{"compound": "Y6PdIn2", "space_group": "P-62m, #189", "system": "Lu on the Y site (14-fold site), substitution level 1/18", "method": "HSE06", "density of states N(E) averaged over approximately E_F ± 0.4 eV [states/eV per atom]": 1.013}
{"compound": "Ca6SeS5", "space_group": "C2/m, #12", "method": "r2SCAN", "remark": "doubtful", "electron effective mass m* [m_0]": 0.42}
{"compound": "BaAu2SnSe2S2", "space_group": "C2", "method": "PBEsol", "mean atomic volume [Å³/atom]": 27}
{"compound": "calcium nitride", "space_group": "P-3m1, #164", "system": "(11-20) facet, 11.5 Å thick film", "method": "HSE06", "⟨d_NN⟩ [Å]": 2.320, "film thickness measured between the outermost atomic centers [Å]": 9.987, "separation of the closest pair of atoms [Å]": 2.248}
{"compound": "silver carbonate", "space_group": "P21/m, #11", "system": "Ir on the Ag site, substitution level 1/12", "method": "r2SCAN", "substitution energy [eV]": 2.7}
{"compound": "ordered Mg0.5Hg0.5O", "space_group": "C2/c, #15", "system": "(001) facet, 10.7 Å thick film", "method": "LDA", "E_vac − E_CBM [eV]": 4.0}
{"compound": "inverse perovskite Ba3PbO", "system": "As on the Pb site, substitution level 1/7", "method": "r2SCAN", "substitution energy [eV]": -0.4}
{"compound": "kesterite-type Cu2ZnGeTe4", "system": "Rh on the Cu site (site 2 of 2), substitution level 1/8", "method": "r2SCAN", "remark": "doubtful", "substitution energy [eV]": 0.8}
{"compound": "manganese selenide", "space_group": "R-3m, #166", "method": "PBEsol", "remark": "not the ground state", "density of states N(E) averaged over approximately E_F ± 0.4 eV [states/eV per atom]": 0.749, "spin polarization near the Fermi level [%]": -13.63, "largest on-site spin moment [μB]": 3.873}
{"compound": "YbHg2", "space_group": "P6/mmm, #191", "system": "(11-20) facet, 9.7 Å thick film", "method": "PBEsol", "remark": "doubtful", "density of states N(E) averaged over approximately E_F ± 0.2 eV [states/eV per atom]": 1.360}
{"compound": "Ba2CaReO6", "space_group": "Fm-3m, #225", "system": "La on the Ba site, substitution level 1/8", "method": "r2SCAN", "density of states N(E) averaged over approximately E_F ± 0.4 eV [states/eV per atom]": 0.548}
{"compound": "hexagonal gallium telluride", "space_group": "P63/mmc, #194", "system": "Be on the Te site, x_Be = 25%", "method": "r2SCAN+rVV10", "lattice parameter a [Å]": 3.955, "length of lattice vector c [Å]": 16.50, "mean distance between the dopant and its 3 nearest neighbours [Å]": 2.513, "change in cell volume per atom [%]": -8.171}